Relaxed structures from a DFT study of these cases:
- tricarbonyl(trimethylenemethane)ruthenium adsorbed on a full inhibitor layer of phenol (bound by phenol + OH* → C6H5O* + H2O; 4.1 per nm²) on amorphous SiO2 with 4.1 OH per nm²
- the reaction [C6H5O]* + Ru(tmm)(CO)3 → [C6H5O]Ru(tmm)(CO)2* + CO (Ru(tmm)(CO)3 = tricarbonyl(trimethylenemethane)ruthenium) at a full inhibitor layer of phenol (bound by phenol + OH* → C6H5O* + H2O; 4.1 per nm²) on amorphous SiO2 with 4.1 OH per nm²
- tricarbonyl(trimethylenemethane)ruthenium adsorbed on a full inhibitor layer of phenol (bound by phenol + OH* → C6H5O* + H2O; 4.1 per nm²), less one molecule per cell, on amorphous SiO2 with 4.1 OH per nm²
- the reaction O-H* + Ru(tmm)(CO)3 → O-Ru(CO)3(tmm·H)* (Ru(tmm)(CO)3 = tricarbonyl(trimethylenemethane)ruthenium) at a full inhibitor layer of phenol (bound by phenol + OH* → C6H5O* + H2O; 4.1 per nm²), less one molecule per cell, on amorphous SiO2 with 4.1 OH per nm²
- the reaction [C6H5O]* + Ru(tmm)(CO)3 → [C6H5O]Ru(tmm)(CO)2* + CO (Ru(tmm)(CO)3 = tricarbonyl(trimethylenemethane)ruthenium) at a full inhibitor layer of phenol (bound by phenol + OH* → C6H5O* + H2O; 4.1 per nm²), less one molecule per cell, on amorphous SiO2 with 4.1 OH per nm²
- the reaction Ru(tmm)(CO)3 → Ru(tmm)(CO)2* + CO (Ru(tmm)(CO)3 = tricarbonyl(trimethylenemethane)ruthenium) at a full inhibitor layer of phenol (bound by phenol + OH* → C6H5O* + H2O; 4.1 per nm²), less one molecule per cell, on amorphous SiO2 with 4.1 OH per nm²

They can include metastable forms and reference structures, such as a clean host or a free molecule. Learned potentials proposed many of the starting structures, and made any amorphous part.

A slab (C43H42O63RuSi29), relaxed in r2SCAN+rVV10 with the first 34 atoms held:
178
Lattice="12.0481 0 0 -0.1842 12.0409 0 0 0 30" pbc="T T F"
H 6.495 8.504 6
H 1.397 2.37 6.221
H 5.891 4.253 6.189
H 11.44 11.547 6.236
O 0.269 11.591 6.618
O 0.771 2.226 6.933
O 8.161 3.645 7.092
H 10.633 4.226 7.212
Si 6.606 3.958 7.436
Si 6.571 8.685 7.449
Si 0.771 0.764 7.654
O 7.192 10.182 7.744
H 2.94 4.14 7.884
Si 9.444 3.98 8.027
O 5.941 2.668 8.148
O 7.549 7.546 8.092
O 5.076 8.57 8.086
O 2.237 0.405 8.21
O 6.488 5.182 8.481
O 9.145 0.083 8.704
O 11.695 0.874 8.784
O 9.067 5.368 8.81
O 3.884 10.753 8.875
O 9.703 2.679 8.951
Si 7.654 6.183 8.968
Si 7.948 10.878 9.001
Si 3.326 0.06 9.346
Si 10.2 1.178 9.301
Si 4.285 9.267 9.312
O 8.806 9.659 9.647
O 2.968 8.441 9.835
O 6.863 11.426 10.101
O 5.329 9.28 10.562
O 2.308 11.819 10.685
Si 3.003 4.312 9.327
O 3.019 5.906 9.449
O 4.467 1.165 9.659
Si 5.348 2.52 9.658
O 4.364 3.745 9.987
O 1.782 3.639 10.157
O 7.353 6.428 10.535
Si 2.844 7.023 10.575
O 6.514 2.634 10.786
O 10.32 1.104 10.911
Si 9.225 9.502 11.209
O 1.387 6.773 11.256
O 10.695 10.083 11.477
O 11.725 3.259 11.562
O 4.131 7.024 11.576
O 9.008 3.193 11.744
Si 1.292 3.342 11.673
O 9.051 7.986 11.713
Si 7.112 11.476 11.71
Si 10.419 2.383 11.915
Si 4.984 8.383 11.915
Si 7.577 2.458 11.991
Si 7.721 7.086 11.958
Si 2.029 0.316 12.132
O 7.89 0.877 12.092
O 8.209 10.381 12.089
O 2.003 1.959 12.199
O 0.328 11.893 12.369
O 6.435 7.945 12.485
O 1.647 4.606 12.661
Si 1.13 6.162 12.747
O 5.88 11.21 12.724
Si 11.389 10.703 12.8
O 3.987 9.232 12.865
O 8.113 5.993 13.089
O 2.793 11.622 13.225
O 10.624 1.911 13.439
O 11.676 6.172 13.389
O 0.171 9.454 13.393
O 7.056 2.858 13.476
O 1.88 7.289 13.657
O 10.316 11.368 13.839
H 6.118 4.98 13.917
Si 3.372 10.276 13.94
H 3.864 4.077 14.166
H 0.868 1.654 14.341
Si 1.117 8.556 14.353
Si 5.931 11.28 14.362
Si 10.155 0.786 14.498
C 5.433 5.459 14.6
Si 8.354 6.225 14.681
O 6.088 0.779 14.797
Si 7.208 1.936 14.819
C 4.156 4.941 14.752
O 8.625 1.137 14.887
Si 11.272 6.609 14.925
O 9.722 7.061 14.923
O 2.261 9.556 14.878
O 7.225 10.455 14.876
O 4.564 10.666 14.944
H 3.248 1.785 15.036
O 7.1 7.082 15.275
C 1.161 1.402 15.35
O 8.55 4.8 15.434
C 5.823 6.565 15.352
O 0.109 7.889 15.433
H 9.651 9.841 15.455
C 3.262 5.52 15.639
C 2.488 1.502 15.755
H 2.267 5.113 15.753
O 10.918 0.919 15.922
O 11.635 5.344 15.877
O 6.825 2.861 16.08
C 7.651 10.137 16.142
C 4.93 7.162 16.236
C 0.189 1.014 16.266
C 8.995 9.825 16.311
C 3.652 6.633 16.374
H 9.957 2.955 16.525
C 8.709 4.665 16.807
H 5.261 8.011 16.821
H 1.172 3.615 16.959
C 2.839 1.248 17.073
H 2.957 7.084 17.075
H 5.737 10.356 17.088
C 9.47 3.592 17.249
C -0.071 5.343 17.213
C 6.78 10.099 17.225
C 6.391 2.505 17.329
H 3.871 1.33 17.389
H 7.504 6.359 17.397
H 7.571 0.712 17.469
H 5.175 4.264 17.464
C 0.527 0.767 17.592
C 9.468 9.485 17.571
C 0.794 4.35 17.657
C 8.098 5.516 17.723
H 10.524 9.267 17.692
H 10.724 7 17.757
H 3.652 9.633 17.815
C 1.849 0.906 17.988
C 6.846 1.352 17.959
C 5.505 3.364 17.97
C 11.441 6.265 18.103
H 11.796 0.486 18.29
H 1.532 8.47 18.297
C 7.259 9.726 18.475
C 9.595 3.347 18.607
C 8.603 9.422 18.658
C 3.572 10.142 18.769
H 10.19 2.504 18.937
H 4.258 10.967 18.932
H 2.111 0.741 19.024
C 1.145 4.302 19
C 8.24 5.263 19.084
C 6.387 1.046 19.235
C 5.058 3.048 19.246
C 1.492 9.015 19.232
H 1.822 3.526 19.335
H 6.569 9.678 19.309
O 4.605 6.242 19.401
C 11.782 6.19 19.447
C 2.292 10.183 19.4
C 8.976 4.178 19.534
H 8.97 9.142 19.638
H 6.754 0.152 19.727
H 4.372 3.721 19.744
H 7.749 5.923 19.79
C 4.096 7.183 19.805
H 0.564 8.937 19.784
C 5.491 1.889 19.882
C 0.62 5.221 19.901
H 11.334 6.886 20.147
Ru 3.317 8.772 20.537
H 9.073 3.983 20.595
C 2.281 10.743 20.717
H 5.149 1.655 20.884
H 2.953 11.564 20.936
H 0.88 5.171 20.952
H 1.363 10.71 21.291
C 4.878 9.307 21.493
C 2.402 7.887 21.964
O 5.806 9.678 22.053
O 1.814 7.368 22.798

A slab (C43H42O63RuSi29), relaxed in r2SCAN+rVV10 with the first 34 atoms held:
178
Lattice="12.0481 0 0 -0.1842 12.0409 0 0 0 30" pbc="T T F"
H 6.495 8.504 6
H 1.397 2.37 6.221
H 5.891 4.253 6.189
H 11.44 11.547 6.236
O 0.269 11.591 6.618
O 0.771 2.226 6.933
O 8.161 3.645 7.092
H 10.633 4.226 7.212
Si 6.606 3.958 7.436
Si 6.571 8.685 7.449
Si 0.771 0.764 7.654
O 7.192 10.182 7.744
H 2.94 4.14 7.884
Si 9.444 3.98 8.027
O 5.941 2.668 8.148
O 7.549 7.546 8.092
O 5.076 8.57 8.086
O 2.237 0.405 8.21
O 6.488 5.182 8.481
O 9.145 0.083 8.704
O 11.695 0.874 8.784
O 9.067 5.368 8.81
O 3.884 10.753 8.875
O 9.703 2.679 8.951
Si 7.654 6.183 8.968
Si 7.948 10.878 9.001
Si 3.326 0.06 9.346
Si 10.2 1.178 9.301
Si 4.285 9.267 9.312
O 8.806 9.659 9.647
O 2.968 8.441 9.835
O 6.863 11.426 10.101
O 5.329 9.28 10.562
O 2.308 11.819 10.685
Si 3.011 4.311 9.324
O 3.042 5.906 9.436
O 4.469 1.162 9.658
Si 5.351 2.516 9.658
O 4.368 3.741 9.99
O 1.786 3.642 10.151
O 7.351 6.428 10.535
Si 2.85 7.018 10.563
O 6.52 2.625 10.783
O 10.325 1.109 10.911
O 1.387 6.754 11.226
Si 9.218 9.499 11.211
O 10.686 10.085 11.481
O 11.73 3.265 11.561
O 4.129 7.023 11.575
O 9.01 3.195 11.743
Si 1.299 3.341 11.667
O 9.046 7.983 11.72
Si 7.109 11.479 11.71
Si 10.424 2.389 11.914
Si 4.981 8.382 11.915
Si 7.581 2.456 11.99
Si 7.714 7.083 11.96
Si 2.028 0.314 12.135
O 7.899 0.875 12.098
O 8.195 10.373 12.088
O 2.004 1.957 12.196
O 0.329 11.89 12.378
O 6.429 7.942 12.488
O 1.669 4.603 12.654
Si 1.137 6.157 12.721
O 5.868 11.229 12.719
Si 11.376 10.71 12.805
O 3.99 9.232 12.867
O 8.09 5.983 13.091
O 2.797 11.62 13.222
O 10.626 1.924 13.44
O 11.684 6.144 13.362
O 0.138 9.456 13.416
O 7.05 2.858 13.472
O 1.873 7.302 13.618
O 10.294 11.385 13.825
Si 3.37 10.274 13.941
H 6.032 5.017 14.034
Si 1.108 8.552 14.346
H 3.726 4.265 14.36
Si 5.925 11.285 14.357
Si 10.158 0.799 14.501
H 0.871 2.003 14.495
C 5.386 5.564 14.708
Si 8.362 6.207 14.678
O 6.101 0.777 14.816
Si 7.205 1.95 14.823
O 7.217 10.448 14.849
O 8.637 1.175 14.915
C 4.082 5.133 14.902
Si 11.292 6.564 14.903
O 9.745 7.013 14.91
O 2.253 9.552 14.867
O 4.562 10.667 14.944
H 3.278 1.915 15.104
O 7.153 7.111 15.295
H 9.596 9.622 15.258
C 1.197 1.468 15.377
O 8.532 4.777 15.424
C 5.854 6.673 15.408
O 0.12 7.844 15.417
C 2.541 1.435 15.738
O 11.661 5.287 15.838
C 3.242 5.803 15.779
O 10.961 0.912 15.906
H 2.228 5.46 15.932
O 6.776 2.895 16.055
C 7.722 10.196 16.097
C 0.253 0.846 16.188
C 9.037 9.753 16.171
C 5.014 7.366 16.274
H 9.986 2.943 16.477
C 3.707 6.926 16.452
C 8.707 4.624 16.794
H 5.404 8.23 16.799
C 2.94 0.799 16.907
H 1.136 3.501 16.902
H 3.04 7.467 17.116
H 3.986 0.787 17.19
C 9.487 3.556 17.213
H 4.944 4.248 17.246
C -0.062 5.255 17.178
H 5.94 10.693 17.196
C 6.299 2.592 17.3
C 6.965 10.344 17.255
C 0.64 0.203 17.359
H 7.48 6.287 17.418
H 10.635 9.147 17.443
C 9.603 9.473 17.404
H 7.612 0.924 17.627
C 0.766 4.228 17.614
C 1.984 0.19 17.712
C 8.089 5.45 17.727
H 10.799 6.956 17.735
C 5.316 3.418 17.834
C 6.815 1.533 18.037
H 11.747 11.773 17.974
C 11.478 6.183 18.076
O 0.887 8.963 18.141
H 4.186 9.738 18.484
C 7.539 10.041 18.486
C 9.628 3.29 18.565
C 8.857 9.611 18.57
H 2.106 11.736 18.625
H 10.241 2.451 18.876
C 1.09 4.135 18.96
C 4.835 3.166 19.111
C 8.245 5.176 19.083
C 1.439 9.014 19.141
H 4.07 7.365 19.168
C 6.322 1.291 19.314
H 1.719 3.318 19.293
C 11.811 6.082 19.42
H 6.943 10.143 19.384
H 4.071 3.815 19.523
C 9.002 4.096 19.51
H 9.296 9.384 19.534
C 4.226 10.016 19.531
H 4.468 11.053 19.734
H 7.753 5.819 19.804
H 6.74 0.474 19.892
C 5.33 2.1 19.855
C 0.596 5.065 19.87
H 11.395 6.795 20.122
C 4.089 7.701 20.197
C 4.567 9.013 20.496
H 9.111 3.886 20.567
Ru 2.511 9.224 20.706
H 4.956 1.912 20.855
H 0.839 4.987 20.922
H 4.194 6.926 20.947
C 1.763 10.893 21.258
O 1.364 11.914 21.587
C 1.512 8.108 21.9
C 4.426 9.418 21.86
H 4.666 10.44 22.128
O 0.936 7.417 22.608
H 4.553 8.678 22.64

A slab (C43H42O63RuSi29), relaxed in r2SCAN+rVV10 with the first 34 atoms held:
178
Lattice="12.0481 0 0 -0.1842 12.0409 0 0 0 30" pbc="T T F"
H 6.495 8.504 6
H 1.397 2.37 6.221
H 5.891 4.253 6.189
H 11.44 11.547 6.236
O 0.269 11.591 6.618
O 0.771 2.226 6.933
O 8.161 3.645 7.092
H 10.633 4.226 7.212
Si 6.606 3.958 7.436
Si 6.571 8.685 7.449
Si 0.771 0.764 7.654
O 7.192 10.182 7.744
H 2.94 4.14 7.884
Si 9.444 3.98 8.027
O 5.941 2.668 8.148
O 7.549 7.546 8.092
O 5.076 8.57 8.086
O 2.237 0.405 8.21
O 6.488 5.182 8.481
O 9.145 0.083 8.704
O 11.695 0.874 8.784
O 9.067 5.368 8.81
O 3.884 10.753 8.875
O 9.703 2.679 8.951
Si 7.654 6.183 8.968
Si 7.948 10.878 9.001
Si 3.326 0.06 9.346
Si 10.2 1.178 9.301
Si 4.285 9.267 9.312
O 8.806 9.659 9.647
O 2.968 8.441 9.835
O 6.863 11.426 10.101
O 5.329 9.28 10.562
O 2.308 11.819 10.685
Si 3.007 4.31 9.327
O 3.026 5.905 9.446
O 4.468 1.164 9.659
Si 5.352 2.518 9.658
O 4.367 3.743 9.989
O 1.786 3.636 10.158
O 7.353 6.43 10.536
Si 2.847 7.021 10.571
O 6.522 2.629 10.782
O 10.324 1.104 10.911
O 1.389 6.768 11.249
Si 9.225 9.5 11.208
O 10.694 10.085 11.467
O 11.728 3.26 11.566
O 4.133 7.022 11.575
Si 1.295 3.34 11.674
O 9.052 7.984 11.716
Si 7.113 11.474 11.708
O 9.014 3.187 11.757
Si 10.427 2.378 11.922
Si 4.982 8.383 11.915
Si 7.581 2.452 11.991
Si 7.718 7.088 11.96
Si 2.032 0.315 12.135
O 7.897 0.872 12.093
O 8.206 10.375 12.088
O 2.002 1.958 12.206
O 0.335 11.886 12.381
O 6.432 7.945 12.49
O 1.656 4.603 12.661
Si 1.136 6.159 12.74
O 5.876 11.212 12.717
Si 11.388 10.697 12.794
O 3.982 9.232 12.86
O 8.104 5.995 13.092
O 2.805 11.63 13.225
O 10.642 1.899 13.443
O 11.68 6.162 13.38
O 0.159 9.438 13.381
O 7.047 2.848 13.472
O 1.881 7.286 13.651
O 10.307 11.356 13.828
Si 3.372 10.277 13.938
H 6.108 4.957 13.982
H 3.832 4.107 14.236
Si 1.115 8.555 14.345
Si 5.931 11.271 14.355
Si 10.161 0.772 14.497
H 0.936 1.831 14.53
C 5.429 5.462 14.654
Si 8.362 6.201 14.684
O 6.101 0.764 14.809
Si 7.209 1.932 14.818
C 4.14 4.975 14.808
O 8.636 1.148 14.891
Si 11.287 6.594 14.918
O 9.733 7.027 14.936
O 2.251 9.563 14.863
O 7.224 10.434 14.855
O 4.568 10.656 14.938
H 3.304 1.751 15.281
O 7.126 7.059 15.313
O 8.557 4.76 15.401
C 5.839 6.571 15.39
O 0.109 7.883 15.424
H 9.62 9.702 15.4
C 1.201 1.366 15.472
C 3.255 5.588 15.682
H 2.252 5.202 15.8
O 10.931 0.878 15.919
C 2.523 1.338 15.909
O 11.682 5.33 15.863
O 6.8 2.869 16.062
C 7.673 10.191 16.128
C 0.203 0.826 16.276
C 4.953 7.21 16.252
C 9.001 9.806 16.278
H 10.056 2.943 16.389
C 3.662 6.712 16.392
C 8.746 4.581 16.765
H 5.29 8.086 16.794
H 1.101 3.536 17.004
C 2.846 0.79 17.144
C 9.552 3.522 17.148
H 2.963 7.207 17.058
H 5.81 10.609 17.122
C -0.061 5.328 17.206
C 6.844 10.307 17.239
C 6.328 2.542 17.305
H 4.942 4.172 17.269
H 7.483 6.196 17.439
C 0.513 0.28 17.518
H 3.876 0.775 17.479
C 9.505 9.557 17.546
H 7.663 0.887 17.606
C 0.738 4.296 17.686
C 8.118 5.368 17.725
H 10.824 7.067 17.695
H 10.549 9.281 17.651
C 5.33 3.344 17.85
C 1.834 0.27 17.945
O 3.516 9.703 17.909
C 6.859 1.48 18.027
C 11.482 6.292 18.069
H 11.575 11.92 18.127
C 9.714 3.222 18.491
C 7.359 10.038 18.502
C 8.687 9.666 18.666
H 10.347 2.387 18.771
H 1.892 11.89 18.915
C 1.021 4.228 19.043
C 3.66 9.279 18.961
C 4.854 3.065 19.123
C 8.297 5.063 19.072
H 4.088 6.207 19.065
C 6.37 1.212 19.301
H 6.17 7.486 19.296
H 1.623 3.405 19.411
C 11.777 6.217 19.424
H 6.706 10.122 19.362
H 4.077 3.691 19.544
C 9.083 3.99 19.462
H 9.082 9.467 19.655
H 7.797 5.67 19.817
H 6.794 0.393 19.869
C 5.367 1.999 19.854
C 0.519 5.186 19.917
C 3.897 6.377 20.118
H 11.363 6.958 20.098
C 5.941 7.625 20.346
H 9.207 3.756 20.512
H 3.063 5.835 20.543
Ru 3.927 8.542 20.705
H 4.997 1.785 20.849
H 0.723 5.121 20.98
C 4.981 6.763 20.963
H 6.732 8.048 20.953
C 2.101 8.66 21.26
C 4.54 10.159 21.518
O 1.01 8.693 21.606
O 4.951 11.109 22.008
C 4.615 7.122 22.298
H 3.81 6.581 22.779
H 5.372 7.533 22.954

A slab (C36H36O60Si29), relaxed in r2SCAN+rVV10 with the first 34 atoms held:
161
Lattice="12.0481 0 0 -0.1842 12.0409 0 0 0 27.5" pbc="T T F"
H 6.495 8.504 6
H 1.397 2.37 6.221
H 5.891 4.253 6.189
H 11.44 11.547 6.235
O 0.269 11.591 6.618
O 0.771 2.226 6.933
O 8.161 3.645 7.092
H 10.633 4.226 7.212
Si 6.606 3.958 7.436
Si 6.571 8.685 7.449
Si 0.771 0.764 7.654
O 7.192 10.182 7.743
H 2.94 4.14 7.884
Si 9.444 3.98 8.027
O 5.941 2.668 8.148
O 7.549 7.546 8.092
O 5.076 8.57 8.086
O 2.237 0.405 8.21
O 6.488 5.182 8.481
O 9.145 0.083 8.704
O 11.695 0.874 8.784
O 9.067 5.368 8.81
O 3.884 10.753 8.875
O 9.703 2.679 8.951
Si 7.654 6.183 8.968
Si 7.948 10.878 9
Si 3.326 0.06 9.347
Si 10.2 1.178 9.301
Si 4.285 9.267 9.312
O 8.806 9.659 9.647
O 2.968 8.441 9.835
O 6.863 11.426 10.101
O 5.329 9.28 10.562
O 2.308 11.819 10.685
Si 3.007 4.311 9.327
O 3.021 5.905 9.449
O 4.468 1.165 9.659
Si 5.351 2.519 9.659
O 4.368 3.745 9.989
O 1.787 3.637 10.159
O 7.349 6.429 10.534
Si 2.847 7.022 10.575
O 6.521 2.63 10.785
O 10.322 1.098 10.91
Si 9.226 9.498 11.208
O 1.391 6.773 11.259
O 10.698 10.076 11.47
O 11.725 3.257 11.555
O 4.134 7.023 11.575
O 9.017 3.186 11.749
Si 1.291 3.34 11.673
O 9.049 7.982 11.713
Si 7.115 11.474 11.709
Si 10.427 2.374 11.917
Si 4.983 8.384 11.915
Si 7.584 2.454 11.99
Si 7.716 7.086 11.957
Si 2.027 0.316 12.134
O 7.896 0.873 12.093
O 8.211 10.378 12.088
O 1.999 1.958 12.206
O 0.329 11.889 12.374
O 6.433 7.948 12.487
O 1.64 4.602 12.665
Si 1.128 6.161 12.747
O 5.884 11.209 12.724
Si 11.395 10.691 12.794
O 3.985 9.233 12.863
O 8.097 5.99 13.088
O 2.795 11.624 13.224
O 10.647 1.892 13.435
O 11.668 6.18 13.376
O 0.183 9.44 13.374
O 7.066 2.855 13.475
O 1.883 7.274 13.668
O 10.317 11.345 13.836
H 6.061 5.019 13.895
Si 3.37 10.277 13.939
H 3.801 4.134 14.173
Si 1.121 8.551 14.351
Si 5.932 11.279 14.361
Si 10.174 0.767 14.494
H 0.942 1.956 14.577
C 5.398 5.48 14.614
Si 8.347 6.223 14.678
O 6.109 0.776 14.803
Si 7.228 1.934 14.817
C 4.119 4.972 14.782
O 8.652 1.143 14.894
Si 11.258 6.618 14.909
O 9.709 7.073 14.905
O 2.261 9.554 14.873
O 7.217 10.447 14.887
O 4.563 10.67 14.938
H 3.324 1.814 15.274
O 7.095 7.07 15.291
O 8.565 4.799 15.424
C 5.819 6.554 15.393
O 0.097 7.893 15.422
C 1.228 1.388 15.454
H 9.617 9.803 15.502
C 3.255 5.531 15.712
H 2.259 5.132 15.838
O 10.965 0.881 15.905
C 2.557 1.322 15.861
O 11.601 5.346 15.86
O 6.842 2.869 16.068
C 0.247 0.761 16.215
C 7.616 10.147 16.165
C 4.958 7.128 16.324
C 8.952 9.812 16.353
H 9.928 2.905 16.486
C 3.677 6.611 16.48
C 8.751 4.66 16.793
H 0.963 3.449 16.869
H 5.312 7.96 16.92
C 2.907 0.637 17.018
H 5.691 10.408 17.093
C 9.481 3.561 17.219
C -0.046 5.311 17.176
H 3.005 7.05 17.21
C 6.732 10.145 17.241
H 3.942 0.604 17.337
C 6.345 2.547 17.301
H 5.101 4.287 17.302
C 0.585 0.065 17.371
H 7.634 6.404 17.406
H 7.542 0.781 17.566
C 0.716 4.223 17.583
C 9.404 9.477 17.621
C 8.201 5.538 17.721
C 1.915 0.008 17.765
H 11.011 7.12 17.767
H 10.452 9.231 17.756
C 5.414 3.414 17.861
H 11.661 11.637 17.948
C 6.787 1.428 17.997
C 11.644 6.3 18.082
C 7.196 9.788 18.502
C 9.638 3.316 18.573
C 8.53 9.455 18.702
H 1.994 11.511 18.669
H 10.21 2.451 18.888
C 1.138 4.135 18.901
C 4.912 3.147 19.127
C 8.374 5.286 19.079
H 1.728 3.279 19.206
C 6.269 1.168 19.261
H 6.501 9.771 19.334
C 0.025 6.203 19.4
C 9.081 4.175 19.514
H 4.19 3.828 19.562
H 8.882 9.179 19.688
H 6.618 0.297 19.803
C 5.332 2.022 19.83
C 0.8 5.127 19.815
H 7.936 5.97 19.796
H 11.784 6.97 20.108
H 9.202 3.981 20.572
H 4.939 1.819 20.819
H 1.126 5.056 20.845

A slab (C43H42O63RuSi29), relaxed in r2SCAN+rVV10 with the first 34 atoms held:
178
Lattice="12.0481 0 0 -0.1842 12.0409 0 0 0 30" pbc="T T F"
H 6.495 8.504 6
H 1.397 2.37 6.221
H 5.891 4.253 6.189
H 11.44 11.547 6.236
O 0.269 11.591 6.618
O 0.771 2.226 6.933
O 8.161 3.645 7.092
H 10.633 4.226 7.212
Si 6.606 3.958 7.436
Si 6.571 8.685 7.449
Si 0.771 0.764 7.654
O 7.192 10.182 7.744
H 2.94 4.14 7.884
Si 9.444 3.98 8.027
O 5.941 2.668 8.148
O 7.549 7.546 8.092
O 5.076 8.57 8.086
O 2.237 0.405 8.21
O 6.488 5.182 8.481
O 9.145 0.083 8.704
O 11.695 0.874 8.784
O 9.067 5.368 8.81
O 3.884 10.753 8.875
O 9.703 2.679 8.951
Si 7.654 6.183 8.968
Si 7.948 10.878 9.001
Si 3.326 0.06 9.346
Si 10.2 1.178 9.301
Si 4.285 9.267 9.312
O 8.806 9.659 9.647
O 2.968 8.441 9.835
O 6.863 11.426 10.101
O 5.329 9.28 10.562
O 2.308 11.819 10.685
Si 3.016 4.307 9.323
O 3.068 5.904 9.42
O 4.469 1.16 9.657
Si 5.354 2.514 9.661
O 4.37 3.738 9.99
O 1.792 3.647 10.158
O 7.327 6.424 10.533
Si 2.865 7.011 10.545
O 6.509 2.621 10.8
O 10.312 1.101 10.908
O 1.399 6.759 11.189
Si 9.196 9.477 11.219
O 11.705 3.275 11.515
O 10.67 10.035 11.514
O 4.129 7.022 11.575
O 8.997 3.199 11.729
Si 1.27 3.338 11.662
O 9.003 7.963 11.735
Si 7.104 11.483 11.71
Si 10.41 2.394 11.894
Si 4.965 8.391 11.911
Si 7.574 2.459 12.007
Si 7.666 7.069 11.969
Si 1.996 0.304 12.128
O 7.891 0.877 12.108
O 8.184 10.37 12.088
O 1.947 1.944 12.197
O 0.303 11.86 12.357
O 6.402 7.955 12.5
O 1.621 4.604 12.653
Si 1.112 6.163 12.669
O 5.857 11.232 12.715
O 3.965 9.247 12.846
Si 11.371 10.678 12.822
O 7.962 5.962 13.119
O 11.623 6.257 13.193
O 2.739 11.619 13.256
O 10.629 1.923 13.409
O 0.168 9.444 13.426
O 7.081 2.865 13.5
O 1.875 7.243 13.625
Si 3.358 10.268 13.942
O 10.31 11.366 13.859
O 4.021 2.864 14.251
Si 1.116 8.505 14.347
H 5.486 5.323 14.412
Si 5.933 11.288 14.353
Si 10.202 0.808 14.489
Si 8.275 6.242 14.691
O 6.143 0.771 14.83
Si 7.247 1.946 14.843
Si 11.231 6.56 14.76
O 9.693 7.014 14.803
O 7.23 10.447 14.828
O 8.679 1.173 14.921
O 2.275 9.494 14.872
O 4.555 10.687 14.932
C 3.497 2.175 14.973
H 9.516 9.354 15.132
H 3.174 5.009 15.233
C 5.085 5.976 15.181
O 7.149 7.238 15.308
O 0.089 7.78 15.377
H 1.49 0.125 15.48
O 8.426 4.862 15.525
O 11.546 5.185 15.54
C 3.788 5.795 15.652
C 5.865 7 15.715
O 11.12 1.071 15.78
H 0.873 3.074 15.875
C 7.835 10.287 16.046
O 6.838 2.864 16.101
C 9.073 9.655 16.067
C 1.085 0.007 16.478
H 9.785 2.968 16.628
C 3.263 6.616 16.64
C 11.84 0.434 16.745
C 0.1 4.871 16.73
C 5.347 7.84 16.696
C 0.804 3.675 16.774
C 8.707 4.799 16.882
H 2.25 6.472 16.995
H 4.649 3.804 17.116
H 5.964 8.643 17.076
C 4.049 7.644 17.151
C 7.237 10.692 17.232
H 6.285 11.211 17.213
C 6.352 2.522 17.338
C 9.422 3.699 17.339
H 10.66 8.896 17.28
C 9.693 9.385 17.277
H 2.693 11.215 17.312
H 7.74 6.647 17.443
C 1.676 11.536 17.513
H 7.988 1.235 17.828
C 5.169 3.112 17.766
C 8.279 5.773 17.78
H 11.44 6.588 17.817
H 3.566 8.443 17.758
C -0.037 5.668 17.859
C 11.301 0.327 18.02
H 1.878 2.303 18.014
C 1.347 3.247 17.976
H 10.277 0.639 18.187
C 7.058 1.667 18.173
C 7.869 10.417 18.442
C 9.086 9.751 18.474
C 9.676 3.557 18.694
H 5.079 10.375 18.84
C 1.157 11.459 18.799
H 10.253 2.707 19.038
C 4.688 2.826 19.037
C -0.15 11.863 19.047
C 1.189 4.016 19.124
C 0.51 5.226 19.058
C 8.544 5.618 19.137
C 6.569 1.394 19.445
H 3.774 3.295 19.37
H 6.513 8.345 19.366
H 9.571 9.535 19.418
H 7.389 10.715 19.365
C 9.23 4.507 19.603
H 1.762 11.069 19.606
Ru 3.692 8.04 19.733
C 1.825 8.316 19.731
C 4.507 10.146 19.731
H 8.205 6.382 19.826
C 5.383 1.968 19.881
O 0.692 8.467 19.878
H 0.374 5.824 19.95
H 11.485 11.78 20.045
H 7.132 0.743 20.104
H 1.591 3.674 20.069
H 3.83 10.922 20.064
C 5.882 8.194 20.233
C 3.574 6.258 20.327
H 9.432 4.39 20.66
C 5.054 9.253 20.699
H 5.009 1.763 20.877
O 3.561 5.256 20.893
H 6.206 7.441 20.941
C 4.09 8.828 21.689
H 3.351 9.544 22.03
H 4.391 8.087 22.421
